Relaxed structures from a DFT study of the etch step (*O)SiF3 + HF(g) + iPrOH(g) → *OH + CH3(CH(CH3)(OH))(g) + SiF4(g) (HF breaking the last Si-O back bond, with iPrOH as the proton's relay; once the site has reacted with 2 HF) on amorphous SiO2 with 4.1 OH per nm²

They can include metastable forms, forms that only their symmetry keeps from distorting, and reference structures, such as a clean host or a free molecule. Many lattices were held, and may come from another functional. Learned potentials proposed many of the starting structures, and made any amorphous part.

A slab (3 C, 4 F, 22 H, 60 O and 29 Si atoms), relaxed in r2SCAN+rVV10 with the first 34 atoms held:
118
Lattice="12.0481 0 0 -0.1842 12.0409 0 0 0 30" pbc="T T F"
H 6.495 8.504 6
H 1.397 2.37 6.221
H 5.891 4.253 6.189
H 11.44 11.547 6.235
O 0.269 11.591 6.618
O 0.771 2.226 6.933
O 8.161 3.645 7.092
H 10.633 4.226 7.212
Si 6.606 3.958 7.436
Si 6.571 8.685 7.449
Si 0.771 0.764 7.654
O 7.192 10.182 7.744
H 2.94 4.14 7.884
Si 9.444 3.98 8.027
O 5.941 2.668 8.148
O 7.549 7.546 8.092
O 5.076 8.57 8.086
O 2.237 0.405 8.21
O 6.488 5.182 8.481
O 9.145 0.083 8.704
O 11.695 0.874 8.784
O 9.067 5.368 8.81
O 3.884 10.753 8.875
O 9.703 2.679 8.951
Si 7.654 6.183 8.968
Si 7.948 10.878 9.001
Si 3.326 0.06 9.346
Si 10.2 1.178 9.301
Si 4.285 9.267 9.312
O 8.806 9.659 9.647
O 2.968 8.441 9.835
O 6.863 11.426 10.101
O 5.329 9.28 10.562
O 2.308 11.819 10.685
Si 2.958 4.271 9.346
O 2.971 5.868 9.489
Si 5.349 2.518 9.649
O 4.478 1.153 9.661
O 4.328 3.712 10
O 1.731 3.564 10.172
O 7.345 6.468 10.526
Si 2.868 7.021 10.588
O 6.583 2.656 10.685
O 10.271 1.049 10.907
Si 9.268 9.523 11.197
O 1.451 6.789 11.343
O 10.811 9.918 11.398
O 4.173 7.032 11.566
Si 1.289 3.25 11.71
O 9.021 8.035 11.746
Si 7.145 11.524 11.716
O 11.723 3.091 11.756
O 9.037 3.155 11.895
Si 4.991 8.406 11.917
Si 10.378 2.226 12.019
Si 7.525 2.533 11.998
Si 7.693 7.131 11.951
O 8.37 10.541 12.066
Si 2.054 0.267 12.152
O 7.785 0.953 12.155
O 2.024 1.895 12.256
O 0.362 11.786 12.336
O 6.44 8.017 12.502
O 1.701 4.52 12.655
Si 11.62 10.429 12.692
Si 1.217 6.071 12.781
O 5.955 11.172 12.76
O 3.999 9.234 12.882
O 8.021 6.041 13.081
O 0.558 9.219 13.096
O 6.75 3.064 13.312
O 11.733 6.114 13.337
O 2.792 11.603 13.282
O 10.465 1.545 13.481
O 2.029 7.048 13.813
H 7.215 3.658 13.941
O 10.638 10.9 13.908
Si 3.437 10.278 13.981
Si 1.274 8.414 14.316
H 6.537 1.464 14.378
Si 6.087 11.236 14.413
Si 10.687 0.349 14.537
Si 8.244 6.204 14.685
O 6.615 0.677 14.945
Si 11.316 6.517 14.873
O 2.352 9.467 14.903
O 4.633 10.749 14.943
O 9.738 6.777 14.961
O 7.165 10.153 14.974
O 8.054 4.651 15.145
H 8.04 10.474 15.231
O 0.088 7.883 15.3
H 7.187 8.11 15.319
O 0.004 0.659 15.392
H 0.328 1.565 15.375
O 7.167 7.144 15.416
O 9.405 0.315 15.524
O 11.772 5.269 15.812
H 8.098 4.345 16.054
F 8.24 2.325 16.718
H 11.901 5.438 16.748
H 2.414 11.651 16.808
Si 8.822 0.866 16.907
H 0.1 11.78 17.034
H 1.054 9.575 17.133
F 9.808 10.231 17.281
H 10.691 10.562 17.547
F 7.515 12.004 17.501
H 3.271 10.466 17.786
C 2.399 11.124 17.767
O -0.021 11.208 17.813
C 1.123 10.326 17.928
F 9.974 1.044 17.96
H 2.495 11.859 18.572
C 1.008 9.647 19.273
H 1.818 8.926 19.403
H 0.054 9.119 19.358
H 1.066 10.386 20.077

A slab (14 H, 59 O and 28 Si atoms), relaxed in r2SCAN+rVV10 with the first 34 atoms held:
101
Lattice="12.0481 0 0 -0.1842 12.0409 0 0 0 30" pbc="T T F"
H 6.495 8.504 6
H 1.397 2.37 6.221
H 5.891 4.253 6.189
H 11.44 11.547 6.235
O 0.269 11.591 6.618
O 0.771 2.226 6.933
O 8.161 3.645 7.092
H 10.633 4.226 7.212
Si 6.606 3.958 7.436
Si 6.571 8.685 7.449
Si 0.771 0.764 7.654
O 7.192 10.182 7.744
H 2.94 4.14 7.884
Si 9.444 3.98 8.027
O 5.941 2.668 8.148
O 7.549 7.546 8.092
O 5.076 8.57 8.086
O 2.237 0.405 8.21
O 6.488 5.182 8.481
O 9.145 0.083 8.704
O 11.695 0.874 8.784
O 9.067 5.368 8.81
O 3.884 10.753 8.875
O 9.703 2.679 8.951
Si 7.654 6.183 8.968
Si 7.948 10.878 9.001
Si 3.326 0.06 9.346
Si 10.2 1.178 9.301
Si 4.285 9.267 9.312
O 8.806 9.659 9.647
O 2.968 8.441 9.835
O 6.863 11.426 10.101
O 5.329 9.28 10.562
O 2.308 11.819 10.685
Si 2.943 4.27 9.352
O 2.976 5.868 9.497
Si 5.345 2.52 9.649
O 4.484 1.148 9.661
O 4.311 3.701 10.002
O 1.708 3.586 10.188
O 7.345 6.467 10.528
Si 2.871 7.023 10.592
O 6.579 2.678 10.687
O 10.262 1.04 10.905
Si 9.284 9.522 11.192
O 1.455 6.795 11.349
O 10.837 9.889 11.37
O 4.17 7.042 11.577
Si 1.279 3.249 11.73
Si 7.158 11.522 11.709
O 11.719 3.054 11.808
O 9.019 8.038 11.751
O 9.044 3.141 11.915
Si 7.691 7.135 11.949
Si 4.992 8.416 11.922
Si 7.526 2.54 11.995
Si 2.052 0.277 12.149
Si 10.372 2.184 12.053
O 8.397 10.557 12.058
O 7.761 0.958 12.153
O 2.045 1.903 12.245
O 0.362 11.787 12.317
O 6.444 8.028 12.501
O 1.687 4.526 12.674
Si 11.651 10.408 12.663
Si 1.22 6.083 12.788
O 5.972 11.153 12.756
O 4.018 9.244 12.904
O 0.627 9.218 13.049
O 7.998 6.045 13.09
O 6.755 3.068 13.321
O 2.796 11.614 13.275
O 11.742 6.144 13.353
O 10.403 1.462 13.493
O 2.046 7.044 13.829
H 7.211 3.684 13.925
O 10.665 10.82 13.881
Si 3.442 10.302 13.985
Si 1.3 8.429 14.305
H 6.54 1.462 14.372
Si 6.105 11.226 14.401
Si 10.624 0.258 14.553
Si 8.237 6.273 14.684
O 6.732 0.669 14.908
Si 11.289 6.575 14.877
O 9.719 6.89 14.918
O 2.366 9.487 14.912
O 4.639 10.805 14.94
O 7.18 10.163 14.996
O 8.075 4.739 15.227
H 8.053 10.548 15.197
H 8.505 0.583 15.341
O 0.1 7.921 15.281
H 7.17 8.188 15.262
O 11.947 0.679 15.399
O 7.155 7.225 15.396
O 9.322 0.074 15.504
O 11.526 5.374 15.938
H 0.344 4.969 16.023
H 0.182 0.095 16.108
H 8.208 4.555 16.16

A slab (14 H, 59 O and 28 Si atoms), relaxed in r2SCAN+rVV10 with the first 34 atoms held:
101
Lattice="12.0481 0 0 -0.1842 12.0409 0 0 0 30" pbc="T T F"
H 6.495 8.504 6
H 1.397 2.37 6.221
H 5.891 4.253 6.189
H 11.44 11.547 6.235
O 0.269 11.591 6.618
O 0.771 2.226 6.933
O 8.161 3.645 7.092
H 10.633 4.226 7.212
Si 6.606 3.958 7.436
Si 6.571 8.685 7.449
Si 0.771 0.764 7.654
O 7.192 10.182 7.744
H 2.94 4.14 7.884
Si 9.444 3.98 8.027
O 5.941 2.668 8.148
O 7.549 7.546 8.092
O 5.076 8.57 8.086
O 2.237 0.405 8.21
O 6.488 5.182 8.481
O 9.145 0.083 8.704
O 11.695 0.874 8.784
O 9.067 5.368 8.81
O 3.884 10.753 8.875
O 9.703 2.679 8.951
Si 7.654 6.183 8.968
Si 7.948 10.878 9.001
Si 3.326 0.06 9.346
Si 10.2 1.178 9.301
Si 4.285 9.267 9.312
O 8.806 9.659 9.647
O 2.968 8.441 9.835
O 6.863 11.426 10.101
O 5.329 9.28 10.562
O 2.308 11.819 10.685
Si 2.941 4.271 9.351
O 2.975 5.868 9.495
Si 5.344 2.521 9.648
O 4.485 1.148 9.661
O 4.31 3.702 10.001
O 1.706 3.583 10.184
O 7.351 6.466 10.529
Si 2.868 7.023 10.592
O 6.58 2.68 10.683
O 10.259 1.039 10.905
Si 9.284 9.528 11.193
O 1.453 6.792 11.347
O 10.835 9.901 11.371
O 4.17 7.041 11.575
Si 1.281 3.25 11.729
Si 7.155 11.524 11.709
O 11.719 3.052 11.811
O 9.02 8.045 11.754
O 9.043 3.144 11.914
Si 7.695 7.137 11.95
Si 4.991 8.414 11.922
Si 7.524 2.544 11.993
Si 2.053 0.279 12.149
Si 10.37 2.185 12.051
O 8.396 10.562 12.058
O 7.755 0.961 12.154
O 2.049 1.905 12.242
O 0.36 11.799 12.32
O 6.443 8.024 12.5
O 1.687 4.528 12.667
Si 11.651 10.418 12.665
Si 1.215 6.083 12.79
O 5.968 11.155 12.753
O 4.017 9.244 12.903
O 0.627 9.23 13.05
O 8.01 6.048 13.092
O 6.751 3.072 13.316
O 11.729 6.144 13.336
O 2.796 11.613 13.274
O 10.392 1.471 13.496
O 2.036 7.054 13.822
H 7.183 3.716 13.908
O 10.663 10.831 13.882
Si 3.436 10.299 13.986
Si 1.291 8.433 14.307
H 6.533 1.459 14.372
Si 6.097 11.224 14.397
Si 10.606 0.263 14.555
Si 8.226 6.284 14.69
O 6.726 0.666 14.906
Si 11.316 6.564 14.876
O 9.732 6.824 14.933
O 2.361 9.488 14.914
O 4.635 10.802 14.938
O 7.176 10.161 14.987
H 7.178 8.228 15.25
H 8.047 10.551 15.194
H 8.478 0.573 15.339
O 8.001 4.767 15.273
O 0.079 7.935 15.271
O 11.909 0.702 15.422
O 7.167 7.265 15.391
O 9.298 0.067 15.494
H 11.494 4.529 15.822
O 11.79 5.436 15.936
H 0.085 0.169 16.189
H 7.682 4.696 16.177
